Simulation summary

crystal, case, method, remark, ΔE_ads (negative means binding) [eV], energy of adsorption from half an isolated Cl₂ molecule [eV]
"atomic Cl adsorbed on hydroxylated monoclinic HfO2(-111), with 2.3 terminal OH and 2.3 bridging OH per nm²", coverage 0.76 per nm², r2SCAN+rVV10, not checked against measurements, -1.39, -0.08